According to r2SCAN+rVV10, Y/Ta-substituted SrHfO$_3$ in the perovskite structure (1 Hf-site Y and 1 Hf-site Ta per 8 f.u.) (lowest arrangement found, stress-free, space group P-1) (remark: not checked against measurements) has an average bond length at the Y sites of 2.204 Å, a d$_{min}$ of Y bonds of 2.186 Å, an effective coordination number (ECN) of yttrium of 6, a largest deviation of Y from its ideal lattice site of 0.00 Å and a largest deviation of O from its ideal lattice site of 0.54 Å. According to r2SCAN+rVV10, an antiparallel bilayer of PtSe2 on GaSe sliding from AbbA BaC to AbbA CbA stacking (sites lettered from the bottom, anions in capitals, strained to a common lattice) (remark: not checked against measurements) has an in-plane lattice constant of 3.719 Å, an in-plane strain ε$_{xx}$ = ε$_{yy}$ of the GaSe layer of -0.85 %, an in-plane strain ε$_{xx}$ = ε$_{yy}$ of the PtSe$_2$ layer of 0.86 %, a change in the potential step ΔV = V(vacuum above) − V(vacuum below) of -75.8 mV, a reversible 2D polarisation P$_⊥$ (half the absolute change in perpendicular dipole moment per unit area) of 0.336 pC/m and an interlayer binding energy (in AbbA BaC stacking) of 16.48 meV/Å².